{"compound": "ThAu", "space_group": "Cmcm", "system": "(010) surface", "method": "r²SCAN", "work function [eV]": 2.81}
{"compound": "P1 Pd4", "space_group": "P4̄2₁c, no. 114", "system": "(102) slab", "method": "r²SCAN", "work function [eV]": 5.00}
{"compound": "Ba2 Sb1", "space_group": "P6₃/mmc, no. 194", "system": "(101̄0) slab", "method": "r2SCAN+rVV10", "work function [eV]": 2.63}
{"compound": "Hf1 Ir1 Si1", "space_group": "Pnma, no. 62", "system": "(012) slab", "method": "r²SCAN", "work function [eV]": 4.06}
{"compound": "Ba1 Pd2 Si1", "space_group": "Cmcm, no. 63", "system": "(001) slab", "method": "r²SCAN", "work function [eV]": 3.12}
{"compound": "Ga1 Te1 Zr1", "space_group": "I4/mmm, no. 139", "system": "(001) slab", "method": "r2SCAN+rVV10", "work function [eV]": 5.10}
{"compound": "Ag4 Dy3 Ge4", "space_group": "Immm, no. 71", "system": "(110) slab", "method": "r²SCAN", "work function [eV]": 3.19}
{"compound": "Ca1 Sc2 Si2 Th1", "space_group": "P4/nmm, no. 129", "system": "(001) slab", "method": "r²SCAN", "work function [eV]": 2.01}
{"compound": "Nb1 Zr1", "space_group": "Pm3̄m, no. 221", "system": "(111) slab", "method": "r²SCAN", "work function [eV]": 3.57}
{"compound": "Y2RuPd", "space_group": "Fm-3m", "system": "(111) surface", "method": "r2SCAN+rVV10", "work function [eV]": 3.31}
{"compound": "Ni1 Zr3", "space_group": "Cmcm, no. 63", "system": "(001) slab, ISPIN = 1", "method": "r²SCAN", "work function [eV]": 3.04}
{"compound": "Al7 Cs1", "space_group": "R3̄m, no. 166", "system": "(0001) slab", "method": "GGA-PBE", "work function [eV]": 2.39}
{"compound": "Ac1 Rh1", "space_group": "Fm3̄m, no. 225", "system": "(311) slab", "method": "r2SCAN+rVV10", "work function [eV]": 2.52}
{"compound": "As1 V1 Zr1", "space_group": "I4/mmm, no. 139", "system": "(112) slab", "method": "r2SCAN+rVV10", "work function [eV]": 4.01}
{"compound": "Ge1 Na2 Pd3", "space_group": "R3̄m, no. 166", "system": "(101̄1) slab", "method": "r2SCAN+rVV10", "work function [eV]": 2.95}
{"compound": "Heusler YPd₂Bi", "system": "(111) slab", "method": "r²SCAN", "work function [eV]": 4.49}
{"compound": "Ir1 Pt1 Si1", "space_group": "Pnma, no. 62", "system": "(011) slab", "method": "r²SCAN", "work function [eV]": 5.06}
{"compound": "Ni2 Pb1 Sc2", "space_group": "Cmmm, no. 65", "system": "(041) slab, ISPIN = 1", "method": "r²SCAN", "work function [eV]": 3.85}
{"compound": "Ac1 Al1 Ge1", "space_group": "Imma, no. 74", "system": "(112) slab", "method": "r²SCAN", "work function [eV]": 3.62}
{"compound": "Cs4 Li1 O4 Si1", "space_group": "P4̄, no. 81", "system": "(110) slab", "method": "GGA-PBE", "work function [eV]": 1.41}
{"compound": "Ba2ThP2", "space_group": "P-3m1", "system": "(0001) surface", "method": "r2SCAN+rVV10", "work function [eV]": 3.11}
{"compound": "Ag2 Th1", "space_group": "P6/mmm, no. 191", "system": "(101̄0) slab", "method": "GGA-PBE", "work function [eV]": 4.23}
{"compound": "C6 Hf9 Pb4", "space_group": "P3̄m1, no. 164", "system": "(0001) slab", "method": "r2SCAN+rVV10", "work function [eV]": 4.90}
{"compound": "Ge1 Pd1 Pt1", "space_group": "Pnma, no. 62", "system": "(211) slab", "method": "r²SCAN", "work function [eV]": 4.86}